First-principles data

Task: estimate the MEAM (force field) result for Mn₂Fe₅Co (Imm2).
Answer: VRH shear modulus G 48.00 GPa, Hill-averaged Young's modulus 131.8 GPa, Poisson's ratio (Hill) 0.372, longitudinal sound speed in the polycrystalline material 5.481 km/s, v_t (polycrystal) 2.472 km/s and Debye temperature (elastic) 364.1 K